DFT results

| Compound | Symmetry | Method | Result |
|---|---|---|---|
| ordered Ba0.8Sr0.2Te | R-3m, no. 166 | r2SCAN+rVV10 | electron band mass 0.39 m_0 |
| PdSe4S2Br2 | P-1, no. 2 | r2SCAN+rVV10 | electron effective mass at 19° from [1−10] 0.40 m_0; electron effective mass at 9° from [01−1] 2.5 m_0; effective mass of electrons at an angle of 31° to the crystallographic a axis 14 m_0 |
| Pt2HfIn | P63/mmc, no. 194 | DFT (r2SCAN) | Fermi-level DOS including spin-orbit effects 0.45 per eV per atom |
| C6H6MnO6S | Pnma, no. 62 | r2SCAN+rVV10 | oxygen 2p occupation number per atom 4.8; occupied O 2p band center relative to the valence band maximum -5.09 eV; sulfur 3p occupation number per atom 3.7; occupied S 3p band center relative to the valence band maximum -4.16 eV |